| Crystal | Case | Theory | Remark | Result |
|---|---|---|---|---|
| Cl-covered W(110) (5.3 Cl atoms per nm² on the terrace) | etch step *WCl5 + *Cl → WCl6(g) (the W is an adatom, and takes Cl from the terrace), surface area of 1.13 nm² per cell | r²SCAN+rVV10 | not checked against measurements; a higher saddle may lie on the way | activation barrier (from the start of the path) 2.91 eV; reverse barrier (from the adsorbed products) 0.05 eV; overall barrier (largest rise from any state to a later one, desorption included) 6.41 eV |
| α-quartz SiO2(0001) with 9.7 OH per nm², all in geminal Si(OH)2 pairs | etch step (*O)2SiF(OH) + HF(g) + H2O(g) → (*O)SiF2(OH) + *OH + H2O(g) (HF breaking the Si-O back bond, with H2O as the proton's relay), surface area of 1.44 nm² per cell | RPBE//r²SCAN+rVV10 | r2SCAN+rVV10 missed its lab check on barriers; a higher saddle may lie on the way; the saddle covers only a later part of the step | activation barrier (from the adsorbed state) 1.76 eV; transition-state energy (relative to the separated reactants) 1.33 eV |
| clean Si(001)-2×1 | reaction GeH4(g) → GeH3* + H* (dissociative adsorption; GeH3 goes to the P atom and H to the Si atom) at the two atoms of one dimer (bare Si and bare P), 2.36 nm² cell | RPBE//r²SCAN+rVV10 | r2SCAN+rVV10 missed its lab check on barriers | activation barrier (from the adsorbed state) 0.36 eV; transition-state energy (relative to the separated reactants) 0.54 eV; reverse barrier 1.55 eV; overall barrier (largest rise from any state to a later one) 0.54 eV |
| Cu2O(100) with 5.6 bridging OH/nm² (model of native copper oxide) | reaction O-H* + HfCp2Me2 → O-Hf(C5H5)2Me* + CH4 (HfCp2Me2 = bis(cyclopentadienyl)dimethylhafnium), A = 1.43 nm² per cell | r²SCAN+rVV10 | this method missed its lab check on barriers | activation barrier (from the adsorbed state) 0.37 eV; transition-state energy (relative to the separated reactants) -0.61 eV |